Simulation summary

Ag₃Se₂ (C2/m, no. 12); DFT (r2SCAN); intensity reflection coefficient at 450 nm 34 %; intensity reflection coefficient at 550 nm 33 %; intensity reflection coefficient at 633 nm 30 %; intensity reflection coefficient at 650 nm 29 %
Li₄P₂S₆ (lithium hexathiohypodiphosphate) (P-3m1, no. 164); DFT (r2SCAN); modulus of rigidity (G) 27.1 GPa; Young modulus 65.6 GPa; transverse contraction ratio 0.21; mass density 2.21 g/cm3; bulk modulus under hydrostatic loading 36.5 GPa; elastic anisotropy (universal index) 0.48
C₄H₆EuN₃O₇ (P3₂21, no. 154); r²SCAN+rVV10; O 2p PDOS per atom integrated over occupied states 4.8; mean energy of the filled oxygen 2p states measured from the valence band edge -3.01 eV; N 2p PDOS per atom integrated over occupied states 3.3; mean energy of the filled nitrogen 2p states measured from the valence band edge -3.45 eV; H 1s PDOS per atom integrated over occupied states 0.4; mean energy of the filled hydrogen 1s states measured from the valence band edge -6.48 eV
Nb₂VMn₅B₂ (P4/mbm, no. 127); DFT (r2SCAN); average Bader volume of Nb 13.6 Å^3; average Bader volume of V 11.1 Å^3; average Bader volume of Mn 12.0 Å^3; average Bader volume of B 9.8 Å^3
ScAgGa₂ (P4/mmm, no. 123); DFT (r2SCAN); volume per atom 17.5 Å³ per atom
CsV(PO4)2 (C2/m); DFT (r2SCAN); conduction-band effective mass along b 0.69 m_0; electron effective mass at 2° from the a axis 5.5 m_0; me* at 2° from the ab-plane normal 35 m_0
KIrS₂ (R-3m, no. 166); DFT (r2SCAN); electron effective mass for density of states calculations 1.6 m_0; electron effective density of states (Nc) at room temperature 5.2e+19 per cm³; ΔE to next CB 0.89 eV; hole eff. mass 1.0 m_0; m*_DOS,h 4.4 m_0; effective density of states at the valence band edge at room temperature 2.3e+20 per cm³
FeTiTe₃ (P2₁/m, no. 11); r²SCAN+rVV10; bulk modulus B0 25 GPa
BaFe2Al3 (Cmcm); DFT (r2SCAN); Ba 5d partial density of states at the Fermi level per eV per Ba atom 0.58; Fe 3d partial density of states at the Fermi level per eV per Fe atom 0.93; Al 3p partial density of states at the Fermi level per eV per Al atom 0.22
La12Cr5C15 (P-62m); DFT (r2SCAN); modulus of rigidity (G) 50.6 GPa; Young modulus 130 GPa; transverse contraction ratio 0.28; mass density 6.14 g/cm3; bulk modulus under hydrostatic loading 100 GPa; elastic anisotropy (universal index) 0.74
W₃CoB₄ (Pmm2, no. 25); DFT (r2SCAN); average Bader volume of W 12.6 Å^3; average Bader volume of Co 9.4 Å^3; average Bader volume of B 7.7 Å^3
Ba₈Bi₅At (I-4, no. 82); r²SCAN+rVV10; Ba 5p PDOS per atom integrated over occupied states 6.0; mean energy of the filled barium 5p states measured from the valence band edge -13.73 eV; Bi 6s PDOS per atom integrated over occupied states 1.8; mean energy of the filled bismuth 6s states measured from the valence band edge -9.44 eV; Bi 6p PDOS per atom integrated over occupied states 4.9; mean energy of the filled bismuth 6p states measured from the valence band edge -0.95 eV